DFT results

r2SCAN+rVV10 gives triclinic Cl1 S3 Te2 [P-1, #2] a mean atoms-in-molecules (AIM) basin volume for Te of 26.2 Å³, a mean atoms-in-molecules (AIM) basin volume for S of 27.0 Å³ and a mean atoms-in-molecules (AIM) basin volume for Cl of 28.5 Å³.
r²SCAN gives orthorhombic Sn3 Ti2 [Cmce, #64] a real part of the dielectric function at 633 nm of 3.0 and an ε2 at 633 nm of 23.
r2SCAN+U predicts that rhombohedral Co1 La2 O6 Pt1 [R-3, #148] has an elastic constant C15 of 14.6 GPa.
r²SCAN gives cubic Cu1 In1 Ni4 [F-43m, #216] a saturation magnetization of 0.19 T and an electron spin polarisation at εF of -34 %.